First-principles data

Crystal; Case; Theory; Remark; Result
Al3O3N (amorphous); one Kr atom, at one cell's lowest site, centred 2.48 Å from the nearest atom of the undisturbed glass, closest contact Kr to O 2.75 Å, at rest; r2SCAN+rVV10; a learned potential made the glass; "highest harmonic frequency of the guest (host atoms fixed) 190 cm-1; 2nd largest harmonic wavenumber of the guest species with the host immobilized 140 cm-1; harmonic vibrational frequency of the guest's 3rd highest mode with the glass atoms frozen 80 cm-1"
GeSe2 (amorphous); one CH4 molecule, at one cell's bottleneck, in a ring of 10 Ge and 10 Se atoms, centred 2.56 Å from the nearest atom of the undisturbed glass, closest contact H to Se 2.61 Å, at the transition state; r2SCAN+rVV10; a learned potential made the glass; "highest harmonic frequency of the guest (host atoms fixed) 3150 cm-1; 2nd largest harmonic wavenumber of the guest species with the host immobilized 3130 cm-1; harmonic vibrational frequency of the guest's 3rd highest mode with the glass atoms frozen 3120 cm-1; 4th highest harmonic frequency from the guest-only partial Hessian 2990 cm-1; 5th highest harmonic frequency from the guest-only partial Hessian 1540 cm-1; 6th highest harmonic frequency from the guest-only partial Hessian 1530 cm-1"
amorphous La2Si2O7; one He atom, at one cell's lowest site, centred 2.96 Å from the nearest atom of the undisturbed glass, closest contact He to La 2.96 Å, at rest; r2SCAN+rVV10; a learned potential made the glass; "highest harmonic frequency of the guest (host atoms fixed) 140 cm-1; 2nd largest harmonic wavenumber of the guest species with the host immobilized 120 cm-1; harmonic vibrational frequency of the guest's 3rd highest mode with the glass atoms frozen 70 cm-1"
amorphous Zr2Al2O7; one Ne atom, at one cell's lowest site, centred 2.14 Å from the nearest atom of the undisturbed glass, closest contact Ne to O 2.36 Å, at rest; r2SCAN+rVV10; a learned potential made the glass; "highest harmonic frequency of the guest (host atoms fixed) 300 cm-1; 2nd largest harmonic wavenumber of the guest species with the host immobilized 240 cm-1; harmonic vibrational frequency of the guest's 3rd highest mode with the glass atoms frozen 200 cm-1"
amorphous silicon nitride with excess silicon and 13 at.% incorporated H (SiN:H, simulated as Si52N56H16); one triplet O2 molecule, at one cell's lowest site, centred 2.16 Å from the nearest atom of the undisturbed glass, closest contact O to H 2.08 Å, at rest; r2SCAN+rVV10; "the glass is a bond-switching model; the search can miss sites where the gas takes an electron or reacts"; "highest harmonic frequency of the guest (host atoms fixed) 1540 cm-1; 2nd largest harmonic wavenumber of the guest species with the host immobilized 180 cm-1; harmonic vibrational frequency of the guest's 3rd highest mode with the glass atoms frozen 150 cm-1; 4th highest harmonic frequency from the guest-only partial Hessian 140 cm-1; 5th highest harmonic frequency from the guest-only partial Hessian 120 cm-1; 6th highest harmonic frequency from the guest-only partial Hessian 80 cm-1"
GeO2 (amorphous); one NH3 molecule, at one cell's bottleneck, in a ring of 9 Ge and 9 O atoms, centred 2.01 Å from the nearest atom of the undisturbed glass, closest contact H to O 2.07 Å, at the transition state; r2SCAN+rVV10; "a learned potential made the glass; a lower path may be missing"; "highest harmonic frequency of the guest (host atoms fixed) 3560 cm-1; 2nd largest harmonic wavenumber of the guest species with the host immobilized 3550 cm-1; harmonic vibrational frequency of the guest's 3rd highest mode with the glass atoms frozen 3440 cm-1; 4th highest harmonic frequency from the guest-only partial Hessian 1640 cm-1; 5th highest harmonic frequency from the guest-only partial Hessian 1620 cm-1; 6th highest harmonic frequency from the guest-only partial Hessian 1190 cm-1"
amorphous ZrSiO4; one Kr atom, at one cell's bottleneck, centred 1.65 Å from the nearest atom of the undisturbed glass, closest contact Kr to O 2.58 Å, at the transition state; r2SCAN+rVV10; "a learned potential made the glass; bonds of the glass change; what the saddle joins is unconfirmed"; "highest harmonic frequency of the guest (host atoms fixed) 200 cm-1; 2nd largest harmonic wavenumber of the guest species with the host immobilized 130 cm-1"
Si4O5N2 (amorphous); one NH3 molecule, at one cell's bottleneck, in a ring of 8 Si, 3 N and 5 O atoms, centred 2.03 Å from the nearest atom of the undisturbed glass, closest contact H to O 1.94 Å, at the transition state; r2SCAN+rVV10; "a learned potential made the glass; a lower path may be missing"; "highest harmonic frequency of the guest (host atoms fixed) 3760 cm-1; 2nd largest harmonic wavenumber of the guest species with the host immobilized 3680 cm-1; harmonic vibrational frequency of the guest's 3rd highest mode with the glass atoms frozen 3500 cm-1; 4th highest harmonic frequency from the guest-only partial Hessian 1610 cm-1; 5th highest harmonic frequency from the guest-only partial Hessian 1530 cm-1; 6th highest harmonic frequency from the guest-only partial Hessian 820 cm-1"
amorphous Y2O3; one triplet O2 molecule, at one cell's lowest site, centred 1.74 Å from the nearest atom of the undisturbed glass, closest contact O to O 2.43 Å, at rest; r2SCAN+rVV10; "a learned potential made the glass; bonds of the glass change; the search can miss sites where the gas takes an electron or reacts; the gas is partly an ion, which semilocal DFT favours"; "highest harmonic frequency of the guest (host atoms fixed) 1320 cm-1; 2nd largest harmonic wavenumber of the guest species with the host immobilized 300 cm-1; harmonic vibrational frequency of the guest's 3rd highest mode with the glass atoms frozen 250 cm-1; 4th highest harmonic frequency from the guest-only partial Hessian 140 cm-1; 5th highest harmonic frequency from the guest-only partial Hessian 140 cm-1; 6th highest harmonic frequency from the guest-only partial Hessian 100 cm-1"
HfAl2O5 (amorphous); one N2 molecule, at one cell's bottleneck, in a ring of 3 Al, 1 Hf and 4 O atoms, centred 1.99 Å from the nearest atom of the undisturbed glass, closest contact N to O 2.11 Å, at the transition state; r2SCAN+rVV10; "a learned potential made the glass; bonds of the glass change; for the intact gas, which may also react with the glass; the gas is partly an ion, which semilocal DFT favours; a lower path may be missing"; "highest harmonic frequency of the guest (host atoms fixed) 2160 cm-1; 2nd largest harmonic wavenumber of the guest species with the host immobilized 500 cm-1; harmonic vibrational frequency of the guest's 3rd highest mode with the glass atoms frozen 430 cm-1; 4th highest harmonic frequency from the guest-only partial Hessian 400 cm-1; 5th highest harmonic frequency from the guest-only partial Hessian 320 cm-1"
TiSi2O6 (amorphous); one Ar atom, at one cell's bottleneck, in a ring of 2 Ti, 4 Si and 6 O atoms, centred 1.86 Å from the nearest atom of the undisturbed glass, closest contact Ar to O 2.66 Å, at the transition state; r2SCAN+rVV10; a learned potential made the glass; "highest harmonic frequency of the guest (host atoms fixed) 260 cm-1; 2nd largest harmonic wavenumber of the guest species with the host immobilized 200 cm-1"
As2Se3 (amorphous); one CO molecule, at one cell's lowest site, centred 2.67 Å from the nearest atom of the undisturbed glass, closest contact C to Se 3.16 Å, at rest; r2SCAN+rVV10; a learned potential made the glass; "highest harmonic frequency of the guest (host atoms fixed) 2110 cm-1; 2nd largest harmonic wavenumber of the guest species with the host immobilized 230 cm-1; harmonic vibrational frequency of the guest's 3rd highest mode with the glass atoms frozen 130 cm-1; 4th highest harmonic frequency from the guest-only partial Hessian 90 cm-1; 5th highest harmonic frequency from the guest-only partial Hessian 60 cm-1; 6th highest harmonic frequency from the guest-only partial Hessian 50 cm-1"
MgAl2O4 (amorphous); one H2O molecule, at one cell's bottleneck, centred 1.65 Å from the nearest atom of the undisturbed glass, closest contact H to O 1.27 Å, at the transition state; r2SCAN+rVV10; "a learned potential made the glass; bonds of the glass change; for the intact gas, which may also react with the glass; the gas reacts beyond the saddle"; "7th highest harmonic frequency from the guest-only partial Hessian 620 cm-1; 8th highest harmonic frequency from the guest-only partial Hessian 420 cm-1"
Y2Si2O7 (amorphous); one H2O molecule, at one cell's bottleneck, centred 1.81 Å from the nearest atom of the undisturbed glass, closest contact H to O 1.35 Å, at the transition state; r2SCAN+rVV10; "a learned potential made the glass; bonds of the glass change; for the intact gas, which may also react with the glass; the gas reacts beyond the saddle; a lower path may be missing"; "7th highest harmonic frequency from the guest-only partial Hessian 540 cm-1; 8th highest harmonic frequency from the guest-only partial Hessian 500 cm-1"
amorphous SiO2 of ordinary density, built by bond switching; one NO molecule, at one cell's lowest site, centred 3 Å from the nearest atom of the undisturbed glass, closest contact N to O 2.77 Å, at rest; r2SCAN+rVV10; "the glass is a bond-switching model; the search can miss sites where the gas takes an electron or reacts"; "highest harmonic frequency of the guest (host atoms fixed) 1980 cm-1; 2nd largest harmonic wavenumber of the guest species with the host immobilized 160 cm-1; harmonic vibrational frequency of the guest's 3rd highest mode with the glass atoms frozen 100 cm-1; 4th highest harmonic frequency from the guest-only partial Hessian 90 cm-1; 5th highest harmonic frequency from the guest-only partial Hessian 80 cm-1; 6th highest harmonic frequency from the guest-only partial Hessian 40 cm-1"
CaMgSi2O6 (amorphous); one H2O molecule, at one cell's lowest site, centred 2.2 Å from the nearest atom of the undisturbed glass, closest contact H to O 1.43 Å, at rest; r2SCAN+rVV10; "a learned potential made the glass; for the intact gas, which may also react with the glass"; "7th highest harmonic frequency from the guest-only partial Hessian 390 cm-1; 8th highest harmonic frequency from the guest-only partial Hessian 300 cm-1; 9th highest harmonic frequency from the guest-only partial Hessian 230 cm-1"
Na2Si2O5 (amorphous); one H2O molecule, at one cell's bottleneck, in a ring of 1 Na, 6 Si and 7 O atoms, centred 1.18 Å from the nearest atom of the undisturbed glass, closest contact H to O 1.43 Å, at the transition state; r2SCAN+rVV10; "a learned potential made the glass; bonds of the glass change; for the intact gas, which may also react with the glass; one of the path's saddles is unconfirmed, so the barrier may be too low; a lower path may be missing"; "highest harmonic frequency of the guest (host atoms fixed) 3750 cm-1; 2nd largest harmonic wavenumber of the guest species with the host immobilized 2320 cm-1; harmonic vibrational frequency of the guest's 3rd highest mode with the glass atoms frozen 1650 cm-1; 4th highest harmonic frequency from the guest-only partial Hessian 1110 cm-1; 5th highest harmonic frequency from the guest-only partial Hessian 790 cm-1; 6th highest harmonic frequency from the guest-only partial Hessian 520 cm-1"
LaAlO3 (amorphous); one H2 molecule, at one cell's lowest site, centred 2.58 Å from the nearest atom of the undisturbed glass, closest contact H to O 2.27 Å, at rest; r2SCAN+rVV10; a learned potential made the glass; "highest harmonic frequency of the guest (host atoms fixed) 4150 cm-1; 2nd largest harmonic wavenumber of the guest species with the host immobilized 800 cm-1; harmonic vibrational frequency of the guest's 3rd highest mode with the glass atoms frozen 550 cm-1; 4th highest harmonic frequency from the guest-only partial Hessian 460 cm-1; 5th highest harmonic frequency from the guest-only partial Hessian 400 cm-1; 6th highest harmonic frequency from the guest-only partial Hessian 350 cm-1"
hydrogenated amorphous silicon, with 10% H (modelled as H12Si108); one NH3 molecule, at one cell's bottleneck, in a ring of 16 Si atoms, centred 0.81 Å from the nearest atom of the undisturbed glass, closest contact H to H 1.64 Å, at the transition state; r2SCAN+rVV10; "a learned potential made the glass; for the intact gas, which may also react with the glass"; "highest harmonic frequency of the guest (host atoms fixed) 3440 cm-1; 2nd largest harmonic wavenumber of the guest species with the host immobilized 3370 cm-1; harmonic vibrational frequency of the guest's 3rd highest mode with the glass atoms frozen 3260 cm-1; 4th highest harmonic frequency from the guest-only partial Hessian 1600 cm-1; 5th highest harmonic frequency from the guest-only partial Hessian 1560 cm-1; 6th highest harmonic frequency from the guest-only partial Hessian 1300 cm-1"
GeSe (amorphous); one H2O molecule, at one cell's bottleneck, centred 1.98 Å from the nearest atom of the undisturbed glass, closest contact H to Se 2.06 Å, at the transition state; r2SCAN+rVV10; "a learned potential made the glass; a lower path may be missing"; "highest harmonic frequency of the guest (host atoms fixed) 3630 cm-1; 2nd largest harmonic wavenumber of the guest species with the host immobilized 3260 cm-1; harmonic vibrational frequency of the guest's 3rd highest mode with the glass atoms frozen 1560 cm-1; 4th highest harmonic frequency from the guest-only partial Hessian 550 cm-1; 5th highest harmonic frequency from the guest-only partial Hessian 440 cm-1; 6th highest harmonic frequency from the guest-only partial Hessian 360 cm-1"